compound	case	theory	remark	⁶⁹Ga isotropic hyperfine coupling [MHz]	⁶⁹Ga anisotropic hyperfine parameter b (A∥ = a + 2b) [MHz]
wurtzite gallium mononitride	Mo_i, charge +3, spin 3/2, about Cs symmetry, nucleus: Ga with 4 N at 1.94 to 1.96 Å, 3.89 Å from the atom with the most spin	hybrid DFT (HSE06)	the isotropic part lacks core polarization	12.7	1.48